Simulation summary

Cu2Si2As2SeS (Pm) | DFT-r2SCAN | elastic shear modulus 42 GPa | elastic modulus 108 GPa
TlIn(BO3)2 (R-3) | r2SCAN+rVV10 | elastic shear modulus 61 GPa | elastic modulus 163 GPa
TiRu7O16 (Immm) | DFT-r2SCAN | elastic shear modulus 106 GPa | elastic modulus 279 GPa
HfNb5C6 (C2/m) | DFT-r2SCAN | elastic shear modulus 211 GPa | elastic modulus 513 GPa
TaMo5HTe8 (P-1) | DFT-r2SCAN | elastic shear modulus 18 GPa | elastic modulus 45 GPa
MgPtO2(OH)2 (P2_1/c) | DFT-r2SCAN | elastic shear modulus 88 GPa | elastic modulus 224 GPa
quadruple perovskite YCu3Fe4O12 (Im-3) | r2SCAN+U | elastic shear modulus 102 GPa | elastic modulus 264 GPa
CsCdAl2As3 (Ama2) | r2SCAN+rVV10 | elastic shear modulus 22 GPa | elastic modulus 57 GPa
half-Heusler HfIrAs | DFT-r2SCAN | elastic shear modulus 66 GPa | elastic modulus 175 GPa
Ni2GaAlSi (P3m1) | DFT-r2SCAN | elastic shear modulus 94 GPa | elastic modulus 237 GPa
TlVMoO6 (P-1) | DFT-PBEsol | elastic shear modulus 21 GPa | elastic modulus 53 GPa
FeNi2 (I4/mmm) | DFT-r2SCAN | elastic shear modulus 90 GPa | elastic modulus 235 GPa
ZnO (Immm) | DFT-r2SCAN | elastic shear modulus 45 GPa | elastic modulus 124 GPa; vs measured: ZnO (P63mc): shear modulus = 45.5 GPa (single crystal, 298 K), Young's modulus = 123.5 GPa (ceramic, pore-free)
AlIr2O6 (C2/m) | DFT-r2SCAN | elastic shear modulus 120 GPa | elastic modulus 312 GPa
KMn2N2 (I4/mmm) | DFT-r2SCAN | elastic shear modulus 23 GPa | elastic modulus 60 GPa
Al3SbBr6 (P2_1) | r2SCAN+rVV10 | elastic shear modulus 7 GPa | elastic modulus 18 GPa